Calculated properties

compound; space group; system; functional; mean atomic volume [Å3/atom]
In2Ga3AlSb6; Pmm2, no. 25; -; DFT-PBEsol; 30.7
Ta8Nb2C5; C2/m, no. 12; [100] axis strained uniaxially by +3%; DFT-PBEsol; 13.9